{"compound": "MnCoAs2", "space_group": "P-3m1", "system": "(02-21) surface plane", "method": "DFT (r2SCAN)", "surface energy [J/m²]": 1.12}